Simulation summary

splitting of surface-bound AlH into adsorbed aluminum and hydrogen atoms on Ru(0001); harmonic transition-state theory on RPBE//rev-vdW-DF2; 300 °C reverse rate constant per site at unit coverages, log10(k/s⁻¹) 11.6
reaction MoHCp2* → MoH(Cp)* + (Cp)* on Si-terminated tetragonal MoSi2(112); harmonic transition-state theory on RPBE//rev-vdW-DF2 (remark: the surface itself rearranges); 300 °C reverse rate constant per site at unit coverages, log10(k/s⁻¹) -9.2
cleavage of adsorbed CH2NH into adsorbed CH2N and one H adatom on the Si-terminated (021) face of TiSi2 in the C49 structure (lattice constants ordered a < c < b); harmonic transition-state theory on rev-vdW-DF2 (remark: this method missed its lab check on barriers); 300 °C reverse rate constant per site at unit coverages, log10(k/s⁻¹) 3.3; log10 of the reaction probability per gas-surface collision at 300 °C 0.0
reaction Al(MeCp)I* → Al(MeCp)* + I* on Al/Sc-terminated Al3Sc(111); harmonic transition-state theory on r²SCAN+rVV10//rev-vdW-DF2 (remark: the same calculation in rev-vdW-DF2 missed its lab check on barriers); 300 °C reverse rate constant per site at unit coverages, log10(k/s⁻¹) 8.7
the reaction SiFI3* → SiFI2* + I* on Si-terminated TaSi2(10-12); harmonic transition-state theory on optB88-vdW//rev-vdW-DF2 (remark: the same calculation in rev-vdW-DF2 missed its lab check on barriers; the surface itself rearranges); 300 °C reverse rate constant per site at unit coverages, log10(k/s⁻¹) -2.1
loss of one Cl atom from adsorbed SiCl2CH2CHCH2 to the Ni/Si-terminated NiSi(111) surface, leaving SiClCH2CHCH2* and Cl*; harmonic transition-state theory on RPBE//rev-vdW-DF2 (remark: the surface itself rearranges); 300 °C reverse rate constant per site at unit coverages, log10(k/s⁻¹) 6.6
splitting of surface-bound HCl into adsorbed chlorine and hydrogen atoms on Rh(211); harmonic transition-state theory on RPBE//rev-vdW-DF2 (remark: no saddle, as the path falls straight to the products; a reactant or product has no intact minimum); 300 °C reverse rate constant per site at unit coverages, log10(k/s⁻¹) -1.9
surface reaction SiI2CH2CHCH2(a) → CH2CHCH2(a) + SiI2(a) over Ni-terminated Ni2Si(100) (δ phase, axes b < a < c); harmonic transition-state theory on optB88-vdW//rev-vdW-DF2 (remark: the same calculation in rev-vdW-DF2 missed its lab check on barriers; a bond is so stretched that an adsorbate may be little more than its pieces); 300 °C reverse rate constant per site at unit coverages, log10(k/s⁻¹) 5.6
the reaction TiCpCl2* + AlH(CH3)2Cl* → TiHCpCl2* + Al(CH3)2Cl* on Al-terminated Al3Ti(110); harmonic transition-state theory on r²SCAN+rVV10//rev-vdW-DF2 (remark: the same calculation in rev-vdW-DF2 missed its lab check on barriers; an adsorbate has partly split; may include the slab's own magnetism; a much lower path may exist); 300 °C reverse rate constant per site at unit coverages, log10(k/s⁻¹) 1.0
bond scission in Mo(NH3)F5* to give MoF5* and NH3* on a β-Mo2N(001) slab terminated by Mo and N atoms; harmonic transition-state theory on r²SCAN+rVV10//rev-vdW-DF2 (remark: the same calculation in rev-vdW-DF2 missed its lab check on barriers; may include the slab's own magnetism; the program warned about an electronic state; a lower minimum than the products' lies just after the saddle); 300 °C reverse rate constant per site at unit coverages, log10(k/s⁻¹) -4.1
reaction MoCp(CO)(NO)* → MoCp(CO)* + NO* on Mo(110); harmonic transition-state theory on RPBE//rev-vdW-DF2 (remark: close to its periodic image, so may depend on the cell's size; an earlier saddle may be higher); 300 °C reverse rate constant per site at unit coverages, log10(k/s⁻¹) 13.0
scission of chemisorbed W(CH2) into adsorbed W and adsorbed CH2 on tetragonal WSi2(112) terminated by Si; harmonic transition-state theory on optB88-vdW//rev-vdW-DF2 (remark: the same calculation in rev-vdW-DF2 missed its lab check on barriers; the surface itself rearranges); 300 °C reverse rate constant per site at unit coverages, log10(k/s⁻¹) 5.6
the reaction Ti(CH3)Cl3* + AlH3* → Ti(CH3)Cl2* + AlH3Cl* on Al-terminated γ-TiAl(110); harmonic transition-state theory on optB88-vdW//rev-vdW-DF2 (remark: the same calculation in rev-vdW-DF2 missed its lab check on barriers; a bond is so stretched that an adsorbate may be little more than its pieces); 300 °C reverse rate constant per site at unit coverages, log10(k/s⁻¹) 2.3
dissociation of Ta(NH2)F5* into Ta(NH)F5* and H* on N-terminated ε-TaN(10-11); harmonic transition-state theory on rev-vdW-DF2 (remark: this method missed its lab check on barriers; the barrier may be far too high, as the path may not begin at the reactant's lowest pose; further bonds break past the saddle); 300 °C reverse rate constant per site at unit coverages, log10(k/s⁻¹) -11.6
CO(a) → C(a) + O(a) over the Co/Si-terminated CoSi(100) facet; harmonic transition-state theory on rev-vdW-DF2 (remark: this method missed its lab check on barriers; the surface itself rearranges); 300 °C reverse rate constant per site at unit coverages, log10(k/s⁻¹) 2.1
elementary step AlHI* + * → AlH* + I* on Cu(111); harmonic transition-state theory on r²SCAN+rVV10//rev-vdW-DF2 (remark: the same calculation in rev-vdW-DF2 missed its lab check on barriers); 300 °C reverse rate constant per site at unit coverages, log10(k/s⁻¹) 11.4